Simulation summary

With r2SCAN ΔSCF on r2SCAN+rVV10 geometries, we obtain for an O atom (in C3H6O2; bonded to C, and to Si of the surface) of reacted EtCOOH (inserted into a surface Si-Si bond) on hydrogen-passivated Si(100)-2×1 surface with a single H on every dimer atom (coverage 0.85 per nm²) (remark: not checked against measurements; other products may be lower) a core-level O 1s binding-energy shift (relative to O bonded to C in gaseous EtCOOH) of -1.69 eV, an initial-state part of the O 1s shift (relative to O bonded to C in gaseous EtCOOH) of 0.83 eV and a final-state (screening) part of the O 1s shift (relative to O bonded to C in gaseous EtCOOH) of -2.52 eV. Calculations on the ligand transfer O* + SOCl2 → O-SOCl* + Cl*, which hands Cl to a top W atom (originally bonded to 5 O) on clean (001) facet of m-WO₃ (1.08 nm² cell) with rev-vdW-DF2//r2SCAN+rVV10 (remark: not checked against measurements; other bonds change too) yield a transition-state energy relative to the final state, E_TS − E_FS of 0.47 eV. Calculations on a free-standing (001) slab of polar orthorhombic (Pca21) Hf₀.₅Zr₀.₅O₂ with 6 cation layers (polar axis c, Hf and Zr in alternate planes, 1×2 cell, with 2 × (OH⁻ added on the positive face and H⁺ added on the negative face), doped with 2 N for O and 1 O vacancy per 53 Å² cell, dopants in the middle layers) with LDA on r2SCAN+rVV10 geometries (remark: not checked against measurements; includes the doped film's leaving its phase; sensitive to the arrangement of H; its sign can depend on which middle layer the dopants took) yield a Δ[E_vac(+P face) − E_vac(−P face)] on doping of -1.75 eV. Calculations on the reaction SiH4 → SiH3* + H* on dried amorphous SiO₂ with 1.4 × 10¹⁴ free OH/cm² and strained, exposed surface Si (1.45 nm² cell) with ωB97M-V//r2SCAN+rVV10 with a CCSD(T) cluster correction (remark: r2SCAN+rVV10 missed its lab check on barriers; one patch of a glass that a learned potential made; the slab has a lower form) yield a ΔE_TS (vs. separated reactants) of 0.16 eV. Calculations on the N_O defect in a-In-Ga-Zn-O with a cation ratio of In:Ga:Zn = 5:1:6 (at an O site originally bonded to Ga at 1.82 Å, In at 2.15 Å, In at 2.16 Å) with HSE06 (relaxed in HSE06) (remark: a learned potential made the glass; not checked against measurements, and a related check on crystals missed; one site in one model; may include the glass's own relaxation) yield an effective U of the defect of -0.16 eV. Calculations on the gas-phase abstraction pathway from Ga(C₂H₅)₃ + OH to Ga(C₂H₄)(C₂H₅)₂ + H₂O with ωB97M-V//ωB97X-D3(BJ) yield a ΔH_r(T = 298 K) of -117.5 kJ mol⁻¹, a ΔG_rxn (100 °C, 1 bar) of -119.1 kJ mol⁻¹, a ΔG_rxn (200 °C, 1 bar) of -120.2 kJ mol⁻¹, a ΔG_rxn (300 °C, 1 bar) of -121.5 kJ mol⁻¹ and a ΔG_rxn (400 °C, 1 bar) of -122.8 kJ mol⁻¹. With r2SCAN, we obtain for Sn-doped tetragonal Hf₀.₅Zr₀.₅O₂ (P42/nmc) with 12.5% of the cation sites substituted (stress-free, one quasi-random Hf14Zr14Sn4O64 cell) (remark: the same calculation in r2SCAN+rVV10 missed its lab check; the tetragonal cell is distorted, and is tetragonal only on average) a one third of the trace of the static dielectric tensor at fixed strain of 47.8, a lowest principal static κ at fixed strain of 17.3, an intermediate principal value of the clamped static dielectric tensor of 60.3 and a highest principal component of the static clamped-strain permittivity of 65.6. Calculations on LaErO₃ in the hexagonal 4H structure (stress-free) with PBEsol (remark: not checked against measurements; the 4H hexagonal cell is probably only metastable; the 4H hexagonal cell is partly reconstructed; the 4H hexagonal cell's phonons weren't tested) yield an E_rel (perovskite reference) of 338.8 meV per formula unit. Calculations on an O atom (in O2; bonded to O, and to Si of the surface) of reacted O2 (split into O (on N) and O (on Si)) on a-Si₃N₄ with 4.3 NH₂/nm² and 4.3 NH/nm² (coverage 0.86 per nm²) with PBEsol ΔSCF on r2SCAN+rVV10 geometries (remark: its lab check passed, but had no case like this; one small patch, and a learned potential made the glass; the surface is metastable, as it has a lower form; other products may be lower; less sure, as electrons probably drifted into a level that the hole pulls down) yield an E_B(O 1s) (adsorbate-free surface E_vac = 0, calibrated to one experimental line) of 534.53 eV. With r2SCAN+rVV10//rev-vdW-DF2, we obtain for SiH₂Cl₂* → SiH₂Cl* + Cl* on Si-terminated C54-TiSi₂(111) (8.8 preadsorbed Si/nm²) (1.36 nm² cell) (remark: the same calculation in rev-vdW-DF2 missed its lab check on clean surfaces' barriers) an intrinsic activation energy of the surface step, from the adsorbed reactant of 0.86 eV, a reverse reaction barrier with respect to separately adsorbed products of 1.39 eV and a saddle-point energy with respect to the gaseous reactant of 0.50 eV. Calculations on XeF2 adsorbed on bare anatase TiO2(101) (coverage 0.86 per nm², reacted: split into Xe (unbound) and 2 × F (on Ti), 2 Xe-F bonds opened) with r2SCAN+rVV10 (remark: not checked against measurements; other products may be lower) yield an energy of reactive adsorption from the gas phase, negative for exothermic adsorption of -1.88 eV. Calculations on the gas-phase reaction Si(NCO)(NMe2)3 → Si(NMe2)3 + NCO with r2SCAN-D4//PBE0-D3(BJ) (remark: not checked against measurements) yield a BDE at 298 K of 503.9 kJ mol⁻¹. Calculations on a short-circuited metal-ferroelectric-metal capacitor with (001)-oriented Pca21 Hf₀.₅Zr₀.₅O₂ and TiN(110) electrodes (8 cation planes thick, ordered alloy, rock-salt TiN strained to fit the film, abrupt single-domain model, polarization counted from cubic fluorite) with LDA on r2SCAN+rVV10 geometries (remark: not checked against measurements) yield an out-of-plane internal field E_int in the film (positive if parallel to the polarization) of -5.9 MV/cm. With rev-vdW-DF2, we obtain for an adlayer of SiCl on Si-terminated PtSi(011) (axes b < a < c) (1.58 nm² cell) a work function Φ at 0.6 nm⁻² of 5.09 eV, a Bader net charge per adsorbed species (mean) at 0.6/nm² of 0.44 e, a work function Φ at 2.5 nm⁻² of 5.37 eV, a Bader net charge per adsorbed species (mean) at 2.5/nm² of 0.26 e, a work function Φ at 3.8 nm⁻² of 5.41 eV and a Bader net charge per adsorbed species (mean) at 3.8/nm² of 0.24 e. Calculations on an O atom (bonded to C, and to 2 Co of the surface) of intact adsorbed acetic acid on bare (0001)-oriented cobalt surface (coverage 1.19 per nm²) with PBEsol ΔSCF on r2SCAN+rVV10 geometries (remark: not checked against measurements) yield a BE(O 1s) + Φ(adsorbate-free surface) − BE(O 1s, O bonded to C in AcOH gas) of -0.36 eV. Calculations on the reactant complex of the gas-phase reaction Ru(tmm)(CO)2 + Si(NH2)(OSiH3)3 → RuH(NHSi(OSiH3)3)(tmm)(CO)2 (singlet; second reactant: a molecular model of an amino group on oxide; surface modeled: silicon oxynitride; tmm: trimethylenemethane) with r2SCAN-D4//ωB97X-D3(BJ) (remark: not checked against measurements) yield an enthalpy minus the summed enthalpies of the isolated reactants, all at 298 K of -116.6 kJ mol⁻¹.